{"compound": "Ga₃NSb₂(100)", "space_group": "#119", "system": "5.8 Å thick", "method": "GGA-PBEsol", "surface energy γ [J m-2]": 0.42}